Simulation summary

| Formula | Symmetry | System | Functional | Remark | Result |
|---|---|---|---|---|---|
| AlMe2Cl adsorbed on bare bixbyite Y2O3(111) | - | molecular adsorbate, areal density 0.52 nm⁻² | RPA+rSE@PBEsol//r2SCAN+rVV10 | not checked against measurements; partly dissociated, with a bond stretched by over 18%; counts from the monomer, though the vapour can be largely dimers | adsorption energy E_ads (negative = exothermic) -3.45 eV |
| bixbyite indium oxide | Ia-3 | N_i center, charge 0, spin 1/2, about C1 symmetry, nucleus: O with 4 In at 2.13 to 2.24 Å, 2.88 Å from the atom with the most spin | DD-PBE0 on HSE06 geometries | - | isotropic ¹⁷O hyperfine constant A_iso -5.61 MHz; uniaxial hyperfine constant b of the oxygen-17 nucleus (A∥ = a + 2b) -3.17 MHz; ¹⁷O quadrupole coupling constant 1.61 MHz; spin-up minus spin-down electron count in the atom's Voronoi cell 0.017 electrons |
| amorphous SiO2 (low density) | - | one H2 molecule, at rest in the lowest-energy site of one cell, centered 3.11 Å from the nearest atom of the pristine glass, shortest contact H–O 2.87 Å | r2SCAN+rVV10 | the glass is a bond-switching model | q_Bader(molecule) 0.00 e; bond length of the molecule 0.746 Å; greatest distance moved by any atom of the glass 0.03 Å; strain energy stored in the glass 0.00 eV |
| Si2 adsorbed on Al/Co-terminated CoAl(110) | - | - | RPBE//rev-vdW-DF2 | the same calculation in rev-vdW-DF2 missed its lab check | formation energy relative to SiH4(g) and H2(g) -0.83 eV |
| SrTiO3 (perovskite, 4 f.u. cell, 1 Hf in place of Ti) | - | fully strained (001) film on SrRuO3, space group P1, axes apc ≤ bpc, single domain, T = 0 K, fixed strain | DFT (PBEsol) | the same calculation in r2SCAN+rVV10 missed its lab check; functionals give different space groups; for one orientation of the dopants; the cell is polar, so this may be a frozen ferroelectric's response; omits the quantum motion that keeps real SrTiO3 non-polar | through-thickness large-signal dielectric constant κ for a ±1 MV/cm field swing 44.7; P_ind normal to the film (E = 1 MV/cm, stiffer sense) 3.66 μC/cm²; energy density ∫E dP on charging to 1 MV/cm in the stiffer of the two out-of-plane directions 1.81 J/cm³ |
| the reaction CH2CH* + O* → C2H2* + OH* on Mo(110) | - | - | harmonic transition-state theory on r2SCAN+rVV10//rev-vdW-DF2 | the same calculation in rev-vdW-DF2 missed its lab check on barriers; a lower path, on which other bonds change too, may exist | log10 k_fwd (s⁻¹ per site, unit coverages) at 200 °C -0.6; log10 k_fwd (s⁻¹ per site, unit coverages) at 300 °C 1.8; log10 k_fwd (s⁻¹ per site, unit coverages) at 400 °C 3.5; base-10 logarithm of the per-site reverse rate constant in s⁻¹ at 300 °C and unit coverages 1.6 |
| germanium | - | (Sn_Ge–H_i) defect complex, M_tot = 1 μ_B at q = 0, M_tot = 0 μ_B at q = -1 | DD-r2SCAN | one charge is never the lowest (negative U); from an extrapolated curve; such barriers missed their lab check, and real ones can be far lower | height of the crossing point above the initial-state minimum in the configuration coordinate diagram, electron capture at q = 0 0.35 eV; classical h⁺ capture barrier (CCD curve crossing, q_initial = -1) 0.07 eV |
| an isolated pair of neutral Mn atoms | - | lowest electronic state found, relative to the separate atoms | scalar-relativistic PBE0 | not checked against measurements | interatomic potential energy U(r) at r = 1.1 Å 30.67 eV; interatomic potential energy U(r) at r = 1.2 Å 17.31 eV; interatomic potential energy U(r) at r = 1.3 Å 10.25 eV; interatomic potential energy U(r) at r = 1.4 Å 6.857 eV; interatomic potential energy U(r) at r = 1.5 Å 5.502 eV; interatomic potential energy U(r) at r = 1.6 Å 4.600 eV |
| nitrogen-on-oxygen substitutional defect in amorphous indium-gallium-zinc oxide (In:Ga:Zn molar ratio of 2:3:1) | - | O position with first-shell Ga at 1.94, 2.06 Å and In at 2.23, 2.37 Å in the undefected host, EF at the CB minimum, (1/2)N2 and (1/2)O2 as energy references | hybrid DFT (HSE06) | a learned potential made the glass; not checked against measurements, and a related check on crystals missed; one site in one model | energy required to form the defect in charge state +1 5.02 eV; energy required to form the defect in charge state -1 3.48 eV |
| Lu3Ni8Al | P63/mmc | r2SCAN structure | DFT (PBEsol) | - | Sharvin conductance per unit area through the (0001) plane 0.470 ×10¹⁵ S/m²; Sharvin conductance per unit area through the (10-10) plane 0.301 ×10¹⁵ S/m²; Sharvin conductance per unit area through the (11-20) plane 0.306 ×10¹⁵ S/m²; Sharvin conductance per unit area through the (10-11) plane 0.328 ×10¹⁵ S/m² |
| Ru(0001), with a quarter layer of O in hcp hollows (2×2) | - | surface Ru atom (bonded to 9 Ru, and to Cl of the adsorbate; 1.2 Å below the adsorbate-free surface's top heavy atom) beside intact adsorbed MoOCl4, coverage 0.99 per nm² | r2SCAN+rVV10 | at best metastable, as a reacted form is lower | minimum Ru–Ru bond length 2.59 Å; largest bond length d(Ru–Ru) 2.74 Å; surface–adsorbate Ru–Cl bond length 2.45 Å |
| interfacial S in the Rh(111)/bcc-Ta(110) coincidence-lattice supercell | - | one impurity atom per 0.75 nm², near-coincidence match of 6:5 surface cells, in-plane rotation 19.5°, misfit accommodated by straining the tantalum -0.4% and -2.4% | DFT (PBEsol) | not checked against measurements; an idealized interface, with no sites tried inside the Ta | lowest segregation energy, referenced to a substitutional site in bulk Rh (negative values favour segregation) -1.07 eV |